When monoclinic Si4GeC in Pm, monoclinic is calculated with GFN1-xTB (tight binding) (remark: doubtful: the cell and its end members may not have kept one structure), the excess enthalpy over a mechanical mixture of Pm Si2C and Pm Si2Ge is 52.71 meV/atom.